Calculated properties

a-InGaZnO4 cooled at a rate of 270 × 10¹² K/s, In atom (with a share of the trapped electrons; neighbours O at 2.17, 2.25 and 2.48 Å; nearest metal Zn at 2.65 Å; 3.49 Å from the defect) at interstitial H (charge -1; as a hydroxyl; nearest metals Ga at 2.5 Å, Zn at 2.6 Å, Zn at 2.7 Å, In at 2.7 Å and Zn at 2.8 Å) by LAK ΔSCF on r2SCAN geometries (remark: not checked against measurements; a learned potential made the glass; it may ionize in a larger cell; metals trap two of the electrons, and in HSE06 such forms are almost never as stable as charge +1; includes a lasting rearrangement of the glass; without the cell's charged background, about 0.2 eV higher per unit of positive charge) -> In 3d core-level binding energy shift relative to the In average in the defect-free film -0.24 eV